Relaxed structures from a DFT study of the reaction HCHO* → CH2* + O* on Ir(111) precovered with 2.9 PF3 per nm²

They can include metastable forms and reference structures, such as a clean host or a free molecule. Learned potentials proposed many of the starting structures, and made any amorphous part.

A slab (F9Ir96P3), relaxed in rev-vdW-DF2 with the first 64 atoms held:
108
Lattice="10.9144 0 0 -5.4572 9.4522 0 0 0 27.5" pbc="T T F"
Ir 1.364 0.788 6
Ir 4.093 0.788 6
Ir 6.822 0.788 6
Ir 9.55 0.788 6
Ir 0 3.151 6
Ir 2.729 3.151 6
Ir 5.457 3.151 6
Ir 8.186 3.151 6
Ir -1.364 5.514 6
Ir 1.364 5.514 6
Ir 4.093 5.514 6
Ir 6.822 5.514 6
Ir -2.729 7.877 6
Ir 0 7.877 6
Ir 2.729 7.877 6
Ir 5.457 7.877 6
Ir 0 0 8.228
Ir 2.729 0 8.228
Ir 5.457 0 8.228
Ir 8.186 0 8.228
Ir -1.364 2.363 8.228
Ir 1.364 2.363 8.228
Ir 4.093 2.363 8.228
Ir 6.822 2.363 8.228
Ir -2.729 4.726 8.228
Ir 0 4.726 8.228
Ir 2.729 4.726 8.228
Ir 5.457 4.726 8.228
Ir -4.093 7.089 8.228
Ir -1.364 7.089 8.228
Ir 1.364 7.089 8.228
Ir 4.093 7.089 8.228
Ir 0 1.575 10.456
Ir 2.729 1.575 10.456
Ir 5.457 1.575 10.456
Ir 8.186 1.575 10.456
Ir -1.364 3.938 10.456
Ir 1.364 3.938 10.456
Ir 4.093 3.938 10.456
Ir 6.822 3.938 10.456
Ir -2.729 6.301 10.456
Ir 0 6.301 10.456
Ir 2.729 6.301 10.456
Ir 5.457 6.301 10.456
Ir -4.093 8.665 10.456
Ir -1.364 8.665 10.456
Ir 1.364 8.665 10.456
Ir 4.093 8.665 10.456
Ir 1.364 0.788 12.684
Ir 4.093 0.788 12.684
Ir 6.822 0.788 12.684
Ir 9.55 0.788 12.684
Ir 0 3.151 12.684
Ir 2.729 3.151 12.684
Ir 5.457 3.151 12.684
Ir 8.186 3.151 12.684
Ir -1.364 5.514 12.684
Ir 1.364 5.514 12.684
Ir 4.093 5.514 12.684
Ir 6.822 5.514 12.684
Ir -2.729 7.877 12.684
Ir 0 7.877 12.684
Ir 2.729 7.877 12.684
Ir 5.457 7.877 12.684
Ir 5.464 0.008 14.915
Ir 1.369 2.354 14.895
Ir 4.11 2.354 14.908
Ir 6.817 2.354 14.915
Ir 9.545 2.358 14.898
Ir -2.728 4.735 14.91
Ir -0.004 4.728 14.887
Ir 2.738 4.725 14.896
Ir 5.468 4.725 14.893
Ir -4.084 7.084 14.908
Ir -1.371 7.083 14.911
Ir 1.366 7.096 14.898
Ir 4.103 7.103 14.912
Ir -2.721 9.443 14.893
Ir 2.739 9.446 14.909
Ir 5.451 9.438 14.911
Ir 0.02 1.586 17.069
Ir 2.715 1.571 17.067
Ir 8.211 1.591 17.069
Ir -1.335 3.917 17.068
Ir 1.371 3.933 17.078
Ir 6.826 3.939 17.066
Ir 4.091 3.95 17.071
Ir 0.032 6.287 17.072
Ir 2.728 6.276 17.065
Ir 5.458 6.275 17.07
Ir 1.368 8.633 17.07
Ir -4.065 8.675 17.068
Ir -1.359 8.662 17.066
Ir 5.463 1.572 17.296
Ir -2.715 6.294 17.308
Ir 4.102 8.66 17.299
P 5.45 1.568 19.453
P -2.7 6.275 19.463
P 4.118 8.675 19.455
F 5.836 0.252 20.22
F 8.908 0.423 20.221
F 4.115 1.884 20.216
F 6.39 2.562 20.227
F -1.746 5.28 20.216
F 6.889 5.938 20.237
F 3.433 7.501 20.239
F -2.313 7.585 20.239
F 5.496 8.676 20.213
